First-principles data

the W(C2H5)F4/W(110) adsorption system was studied in rev-vdW-DF2 (remark: some starts fell apart, so it may be short-lived), where its minimum W(ads)-W(surf) bond distance equals 2.67 Å, its closest C(ads)–W(surf) contact equals 2.43 Å, its closest H(ads)–W(surf) contact equals 1.95 Å, its closest F(ads)–W(surf) contact equals 2.09 Å, its internal W-C bond length of the adsorbate equals 2.16 Å and its internal C-H bond length of the adsorbate equals 1.18 Å.